a mean-field microkinetic model on rev-vdW-DF2 (worse than guessing on published processes) gives thermal ALD of Ru on Ru(0001) from Ru3(CO)12, then O2 (doses: 10 Pa for 2 s then 100 Pa for 10 s, with 5 s purges) (remark: this model missed its lab check; the model has no sink for the precursor's carbon, so any that stays limits growth; rests on which adsorbates are assumed to crowd each other; the film may be impure) a lowest temperature of the ALD window (scanned from 50 to 400 °C) of 50 °C.
a mean-field microkinetic model on r2SCAN+rVV10//rev-vdW-DF2 (worse than guessing on published processes) predicts that Ir grown by thermal ALD on Ir(111) from alternating pulses of (EtCp)Ir(CO)2 and O3 (doses: 10 Pa for 2 s then 100 Pa for 10 s, with 5 s purges) (remark: this model missed its lab check; the precursor already loosens a ligand as it lands; the model has no sink for the precursor's carbon, so any that stays limits growth; saturation is unsure, as dense layers rebuild the surface) has a lowest temperature of the ALD window (scanned from 50 to 400 °C) of 325 °C.
a mean-field microkinetic model on r2SCAN+rVV10//rev-vdW-DF2 (worse than guessing on published processes) gives thermal atomic layer deposition of rhodium on Rh(111) from dicarbonyl(ethylcyclopentadienyl)rhodium with N2O as the co-reactant (doses: 10 Pa for 2 s then 100 Pa for 10 s, with 5 s purges) (remark: this model missed its lab check; the model has no sink for the precursor's carbon, so any that stays limits growth; the slab's lower magnetic state isn't used) a lowest temperature of the ALD window (scanned from 50 to 400 °C) of 325 °C.